Calculated properties

* the aqueous cleavage of the Si-N bond of Si(SiH3)3-NHSiH3 (a cluster model of silicon-rich nitride) by HF with H3O⁺, 3 further explicit waters, etchant at 1 mol/L, its parts already together, associative path: ωB97M-V/SMD//B3LYP-D4 (remark: this method missed its lab check) reactant complex (RC) electronic energy relative to infinitely separated reactants -51.9 kJ mol⁻¹, ΔE_elec of TS1 (Si–F formation, 2 H transfers) vs. separated reactants -51.8 kJ mol⁻¹, adduct-intermediate electronic energy measured from the reactants at infinite separation -76.5 kJ mol⁻¹, ΔE_elec of the product complex vs. separated reactants -112.7 kJ mol⁻¹
* Si–Ge bond oxidation in Si(GeH3)(OH)2-GeH3 (SiGe model cluster) by aqueous HO2⁻, no further explicit waters, etchant at 1 mol/L, multistep oxidation: ωB97M-V/SMD//B3LYP-D4 (remark: this method missed its lab check; with so few waters the separated reactants lie too high, so the etchant seems too reactive) reactant complex (RC) electronic energy relative to infinitely separated reactants -74.5 kJ mol⁻¹, TS1 electronic energy relative to infinitely separated reactants (Si-O bond forming, H transferring) -48.9 kJ mol⁻¹, adduct-intermediate electronic energy measured from the reactants at infinite separation -90.2 kJ mol⁻¹, electronic energy of the second transition state relative to the separated reactants, Ge-O forms, Si-Ge breaks, O-O breaks and H transfer -61.0 kJ mol⁻¹, ΔE_elec of the product complex vs. separated reactants -545.0 kJ mol⁻¹
* aqueous-phase Zr–O bond breaking by the OH⁻ anion in zirconium silicate modeled by the Zr(OSiH3)2(OH)-OSiH3 cluster, 3 further explicit waters, etchant at 1 mol/L, hydrolysis: ωB97M-V/SMD//B3LYP-D4 (remark: this method missed its lab check; includes the metal's uptake of water; the metal may hold too few waters; forms with a further bridge, which can be much lower, were left out) reactant complex (RC) electronic energy relative to infinitely separated reactants -159.3 kJ mol⁻¹, ΔE_elec of the product complex vs. separated reactants -133.7 kJ mol⁻¹
* HF2⁻-mediated Si–O bond scission in the SiO2 model cluster SiF3-OSi(OH)3 in water, no further explicit waters, etchant at 1 mol/L, associative path: ωB97M-V/SMD//B3LYP-D4 (remark: this method missed its lab check; with so few waters the separated reactants lie too high, so the etchant seems too reactive) reactant complex (RC) electronic energy relative to infinitely separated reactants -51.9 kJ mol⁻¹, TS1 electronic energy relative to infinitely separated reactants (Si-F bond forming, H transferring) -47.6 kJ mol⁻¹, relative electronic energy of the first intermediate (adduct, separated reactants = 0) -84.3 kJ mol⁻¹, SCF energy of TS2 relative to the separated reactants, Si-F bond making with H transfer -25.3 kJ mol⁻¹, electronic energy change on forming the second intermediate (an adduct) from the isolated reactants -112.0 kJ mol⁻¹, electronic energy change from the separated reactants to transition state 3 (Si-O bond dissociation) -101.6 kJ mol⁻¹
* aqueous cleavage of the Si-H bond of Si-H on the dimer of a nine-atom cage cut from Si(100) and capped with H (a cluster model of silicon) by F⁻ with NH4⁺, 3 further explicit waters, etchant at 1 mol/L, its parts already together, associative path: ωB97M-V/SMD//B3LYP-D4 (remark: this method missed its lab check) reactant complex (RC) electronic energy relative to infinitely separated reactants -29.2 kJ mol⁻¹, electronic energy of TS1 (Si–F bond formation) relative to the isolated reactants 15.0 kJ mol⁻¹, adduct-intermediate electronic energy measured from the reactants at infinite separation -0.8 kJ mol⁻¹, relative electronic energy of TS2 (Si–H scission with H transfer, separated reactants = 0) 83.9 kJ mol⁻¹, ΔE_elec of the product complex vs. separated reactants -48.6 kJ mol⁻¹
* aqueous cleavage of the Si-N bond of SiCl(OH)2-NHSiH3 (a cluster model of nitride with leftover Cl) by HF2⁻ with NH4⁺, 3 further explicit waters, etchant at 1 mol/L, its parts already together, associative path: ωB97M-V/SMD//B3LYP-D4 (remark: this method missed its lab check) reactant complex (RC) electronic energy relative to infinitely separated reactants -47.2 kJ mol⁻¹, TS1 electronic energy relative to infinitely separated reactants (Si-F bond forming, H transferring) -28.6 kJ mol⁻¹, relative electronic energy of the first intermediate (adduct, separated reactants = 0) -67.9 kJ mol⁻¹, ΔE_elec of transition state TS2 (2-fold H transfer) vs. separated reactants -52.2 kJ mol⁻¹, electronic energy change on forming the second intermediate (an adduct) from the isolated reactants -86.8 kJ mol⁻¹, electronic energy change from the separated reactants to transition state 3 (Si-N bond dissociation) -72.4 kJ mol⁻¹
* Ga-O bond-breaking step in the aqueous HF etching of In, Ga, Zn or Sn oxide (e.g. IGZO or ITO, modeled by the Ga(OH)2(H2O)-OZn(OH)(H2O)2 cluster), 3 further explicit waters, etchant at 1 mol/L, a path on which the metal first binds the new group: ωB97M-V/SMD//B3LYP-D4 (remark: this method missed its lab check; includes the metal's uptake of water; the metal may hold too few waters; forms with a further bridge, which can be much lower, were left out) reactant complex (RC) electronic energy relative to infinitely separated reactants -107.9 kJ mol⁻¹, electronic energy of TS1 (Ga–F bond formation) relative to the isolated reactants -82.9 kJ mol⁻¹
* aqueous cleavage of the Si-O bond of Si(OSiH3)2(O⁻)-OSiH3 (a cluster model of SiO2 in an alkali) by OH⁻, 3 further explicit waters, etchant at 1 mol/L, associative path: ωB97M-V/SMD//B3LYP-D4 (remark: this method missed its lab check; continuum solvation is poor at so high a charge) reactant complex (RC) electronic energy relative to infinitely separated reactants -47.5 kJ mol⁻¹, TS1 electronic energy relative to infinitely separated reactants (Si-O bond forming, H transferring) 4.0 kJ mol⁻¹, adduct-intermediate electronic energy measured from the reactants at infinite separation -47.6 kJ mol⁻¹, electronic energy of the silicon–oxygen bond cleavage transition state (TS2) referenced to the infinitely separated reactants -32.4 kJ mol⁻¹, ΔE_elec of the product complex vs. separated reactants -83.3 kJ mol⁻¹
* the aqueous cleavage of the Ga-N bond of GaF2(H2O)-NHGa(OH)2(H2O) (a cluster model of GaN) by H2O2 (keeping its O-O bond), 3 further explicit waters, etchant at 1 mol/L, a path on which the metal first binds the new group: ωB97M-V/SMD//B3LYP-D4 (remark: this method missed its lab check; includes the metal's uptake of water; the metal may hold too few waters; forms with a further bridge, which can be much lower, were left out) reactant complex (RC) electronic energy relative to infinitely separated reactants -86.8 kJ mol⁻¹, electronic energy of the first transition state relative to the separated reactants (2 Ga-O bonds form and H transfer) -43.8 kJ/mol, electronic energy of the pre-cleavage intermediate bearing a new non-water ligand on the metal, referenced to the free reactants -74.7 kJ mol⁻¹, electronic energy of the gallium–nitrogen bond cleavage transition state (TS2) referenced to the infinitely separated reactants -9.8 kJ mol⁻¹, ΔE_elec of the product complex vs. separated reactants -91.5 kJ mol⁻¹
* wet-etch step in which aqueous HF2⁻ cleaves SiH(OH)2-H at the Si-H bond, 3 further explicit waters, etchant at 1 mol/L, associative path: ωB97M-V/SMD//B3LYP-D4 (remark: this method missed its lab check) reactant complex (RC) electronic energy relative to infinitely separated reactants -50.5 kJ mol⁻¹, electronic energy of TS1 (Si–F bond formation) relative to the isolated reactants -21.3 kJ mol⁻¹, adduct-intermediate electronic energy measured from the reactants at infinite separation -40.0 kJ mol⁻¹, relative electronic energy of TS2 (Si–H scission with H transfer, separated reactants = 0) -1.0 kJ mol⁻¹, ΔE_elec of the product complex vs. separated reactants -126.3 kJ mol⁻¹
* the aqueous cleavage of the Si-H bond of Si(GeH3)3-H (a cluster model of SiGe) by F⁻ with NH4⁺, 3 further explicit waters, etchant at 1 mol/L, its parts already together, associative path: ωB97M-V/SMD//B3LYP-D4 (remark: this method missed its lab check) reactant complex (RC) electronic energy relative to infinitely separated reactants -30.5 kJ mol⁻¹, electronic energy of TS1 (Si–F bond formation) relative to the isolated reactants 9.7 kJ mol⁻¹, adduct-intermediate electronic energy measured from the reactants at infinite separation -6.5 kJ mol⁻¹, relative electronic energy of TS2 (Si–H scission with H transfer, separated reactants = 0) 64.3 kJ mol⁻¹, ΔE_elec of the product complex vs. separated reactants -40.1 kJ mol⁻¹
* the aqueous cleavage of the Si-Cl bond of Si(SiH3)3-Cl (a cluster model of silicon after a halogen's etch) by water, no further explicit waters, etchant at 1 mol/L, direct path with no adduct: ωB97M-V/SMD//B3LYP-D4 (remark: this method missed its lab check) reactant complex (RC) electronic energy relative to infinitely separated reactants -15.1 kJ mol⁻¹, electronic energy of the transition state with respect to the isolated reactants, Si-O bond forming while Si-Cl breaks with a single H transfer 68.7 kJ mol⁻¹, ΔE_elec of the product complex vs. separated reactants 17.3 kJ mol⁻¹
* aqueous peracetic acid–HF oxidation of the Si–Si bond of SiH(OH)2–SiH3 as a molecular model of silicon, 3 further explicit waters, etchant at 1 mol/L, its parts already together, multistep oxidation: ωB97M-V/SMD//B3LYP-D4 (remark: this method missed its lab check) reactant complex (RC) electronic energy relative to infinitely separated reactants -49.0 kJ mol⁻¹, TS1 electronic energy relative to infinitely separated reactants (Si-O bond forming, H transferring) 2.6 kJ mol⁻¹, relative electronic energy of the first intermediate (adduct, separated reactants = 0) -2.6 kJ mol⁻¹, electronic energy of the second transition state (hydrogen transfer) with respect to the isolated reactants -0.8 kJ mol⁻¹, electronic energy change on forming the second intermediate (an adduct) from the isolated reactants -20.1 kJ mol⁻¹, electronic energy of the third transition state relative to the separated reactants (2 Si-O bonds form, Si-Si breaks and O-O breaks) 18.7 kJ/mol
* Si-N bond breaking by F⁻(aq) in SiBN modeled as a SiF3-NHBH2 cluster, 3 further explicit waters, etchant at 1 mol/L, associative path: ωB97M-V/SMD//B3LYP-D4 (remark: this method missed its lab check) reactant complex (RC) electronic energy relative to infinitely separated reactants -35.0 kJ mol⁻¹, relative electronic energy of the first intermediate (adduct, separated reactants = 0) -103.6 kJ mol⁻¹, second-transition-state electronic energy ΔE measured from the isolated reactants (Si–O bond making) -80.9 kJ mol⁻¹, electronic energy change on forming the second intermediate (an adduct) from the isolated reactants -99.5 kJ mol⁻¹, electronic energy of the third TS with respect to the isolated reactants, Si-N bond cleavage coupled with transfer of 3 H -29.8 kJ mol⁻¹, ΔE_elec of the product complex vs. separated reactants -145.8 kJ mol⁻¹
* hydrolysis of Si(OSiH3)(OH)2–OH (a cluster mimicking SiO2) at the Si–O bond promoted by H3PO4(aq), 3 further explicit waters, etchant at 1 mol/L, associative path: ωB97M-V/SMD//B3LYP-D4 (remark: this method missed its lab check) reactant complex (RC) electronic energy relative to infinitely separated reactants -49.2 kJ mol⁻¹, TS1 electronic energy relative to infinitely separated reactants (Si-O bond forming, H transferring) 5.6 kJ mol⁻¹, adduct-intermediate electronic energy measured from the reactants at infinite separation 4.7 kJ mol⁻¹, TS2 electronic energy referenced to the free reactants (Si-O bond-breaking step involving 2 H transfers) 9.3 kJ mol⁻¹, ΔE_elec of the product complex vs. separated reactants -44.5 kJ mol⁻¹
* neutral aqueous hydrolysis of TaO(OH)2–OTaO(OH)2 (a cluster mimicking Ta2O5) at the Ta–O bond, 2 further explicit waters, in pure water, hydrolysis: ωB97M-V/SMD//B3LYP-D4 (remark: this method missed its lab check; includes the metal's uptake of water; the metal may hold too few waters; forms with a further bridge, which can be much lower, were left out) reactant complex (RC) electronic energy relative to infinitely separated reactants -132.5 kJ mol⁻¹, Eel(TS) − ΣE_el(isolated reactants) for Ta–O cleavage -75.0 kJ mol⁻¹, ΔE_elec of the product complex vs. separated reactants -77.8 kJ mol⁻¹
* aqueous cleavage of the Ge-Si bond of Ge(OH)2-Si on an edge of a ten-atom cage cut from silicon and capped with H, as on a (100) face, with Si elsewhere (a cluster model of SiGe) by OH⁻, 3 further explicit waters, etchant at 1 mol/L, associative path: ωB97M-V/SMD//B3LYP-D4 (remark: this method missed its lab check) reactant complex (RC) electronic energy relative to infinitely separated reactants -69.2 kJ mol⁻¹, electronic energy of TS1 (Ge–O bond formation) relative to the isolated reactants -40.2 kJ mol⁻¹, relative electronic energy of the first intermediate (adduct, separated reactants = 0) -66.5 kJ mol⁻¹, ΔEel(separated reactants → IM2, bond broken and new group on the central atom) -38.6 kJ mol⁻¹, electronic energy of the hydrogen-transfer transition state (TS3) referenced to the infinitely separated reactants 7.7 kJ mol⁻¹, ΔE_elec of the product complex vs. separated reactants -64.9 kJ mol⁻¹
* reaction in which ClO⁻ in water oxidizes the silicon–silicon bond of the Si model cluster Si(SiH3)2F-SiH3, 3 further explicit waters, etchant at 1 mol/L, multistep oxidation: ωB97M-V/SMD//B3LYP-D4 (remark: this method missed its lab check) reactant complex (RC) electronic energy relative to infinitely separated reactants -41.9 kJ mol⁻¹, adduct-intermediate electronic energy measured from the reactants at infinite separation -72.1 kJ mol⁻¹, electronic energy of the second transition state relative to the separated reactants (Si-O forms, Si-Si breaks and O-Cl breaks) -39.3 kJ/mol, ΔE_elec of the product complex vs. separated reactants -565.7 kJ mol⁻¹
* the aqueous cleavage of the Si-O bond of Si(C2H5)(CH3)2-OSiH3 (a cluster model of a silylated oxide or low-k film) by water, 3 further explicit waters, in pure water, direct path with no adduct: ωB97M-V/SMD//B3LYP-D4 (remark: this method missed its lab check) reactant complex (RC) electronic energy relative to infinitely separated reactants -27.0 kJ mol⁻¹, electronic energy of the transition state relative to the separated reactants (Si-O forms and Si-O breaks) 98.0 kJ/mol, ΔE_elec of the product complex vs. separated reactants -15.8 kJ mol⁻¹
* aqueous-phase scission of the Si–Si bond in SiH3-SiH3 (a molecular model of silicon) by HF, 4 further explicit waters, etchant at 1 mol/L, associative path: ωB97M-V/SMD//B3LYP-D4 (remark: this method missed its lab check) reactant complex (RC) electronic energy relative to infinitely separated reactants -16.6 kJ mol⁻¹, ΔE_elec of TS1 (Si–F formation, 2 H transfers) vs. separated reactants 32.9 kJ mol⁻¹, adduct-intermediate electronic energy measured from the reactants at infinite separation 23.2 kJ mol⁻¹, ΔE_elec of the product complex vs. separated reactants -109.5 kJ mol⁻¹
* cleavage of the SiHF-Si back bond (the Si-Si bond) by aqueous HF and H3O⁺ on an edge of a ten-atom Si cluster capped with H, representing a Si(100) face, 3 further explicit waters, etchant at 1 mol/L, its parts already together, associative path: ωB97M-V/SMD//B3LYP-D4 (remark: this method missed its lab check) reactant complex (RC) electronic energy relative to infinitely separated reactants -31.1 kJ mol⁻¹, TS1 electronic energy relative to infinitely separated reactants (Si-F bond forming, H transferring) -23.5 kJ mol⁻¹, adduct-intermediate electronic energy measured from the reactants at infinite separation -25.1 kJ mol⁻¹, TS2 electronic energy relative to the reactant asymptote, Si-Si cleavage with transfer of 2 H 41.4 kJ mol⁻¹, ΔE_elec of the product complex vs. separated reactants -126.3 kJ mol⁻¹
* the aqueous cleavage of the Si-O bond of Si(OSiH3)(OH)2-OSiH3 (a cluster model of SiO2) by HF2⁻, 2 further explicit waters, etchant at 1 mol/L, associative path: ωB97M-V/SMD//B3LYP-D4 (remark: this method missed its lab check) reactant complex (RC) electronic energy relative to infinitely separated reactants -51.6 kJ mol⁻¹, electronic energy of TS1 (Si–F bond formation) relative to the isolated reactants -22.5 kJ mol⁻¹, relative electronic energy of the first intermediate (adduct, separated reactants = 0) -41.3 kJ mol⁻¹, electronic energy of the second transition state (hydrogen transfer) with respect to the isolated reactants -37.2 kJ mol⁻¹, electronic energy change on forming the second intermediate (an adduct) from the isolated reactants -35.8 kJ mol⁻¹, electronic energy change from the separated reactants to transition state 3 (Si-O bond dissociation) -35.4 kJ mol⁻¹
* aqueous cleavage of the Si-H bond of Si-H at a corner of a ten-atom cage cut from silicon and capped with H, as on a (111) face (a cluster model of silicon) by F⁻ with NH4⁺, 3 further explicit waters, etchant at 1 mol/L, its parts already together, associative path: ωB97M-V/SMD//B3LYP-D4 (remark: this method missed its lab check) reactant complex (RC) electronic energy relative to infinitely separated reactants -28.6 kJ mol⁻¹, adduct-intermediate electronic energy measured from the reactants at infinite separation -7.8 kJ mol⁻¹, relative electronic energy of TS2 (Si–H scission with H transfer, separated reactants = 0) 94.2 kJ mol⁻¹, ΔE_elec of the product complex vs. separated reactants -43.9 kJ mol⁻¹
* aqueous cleavage of the Si-O bond of Si(C(CH3)3)(CH3)2-OSiH3 (a cluster model of a silylated oxide or low-k film) by water (helped by H3PO4), 3 further explicit waters, etchant at 1 mol/L, direct path with no adduct: ωB97M-V/SMD//B3LYP-D4 (remark: this method missed its lab check) reactant complex (RC) electronic energy relative to infinitely separated reactants -40.9 kJ mol⁻¹, electronic energy of the transition state relative to the separated reactants (Si-O forms, Si-O breaks and 2 H transfers) 52.4 kJ/mol, ΔE_elec of the product complex vs. separated reactants -23.0 kJ mol⁻¹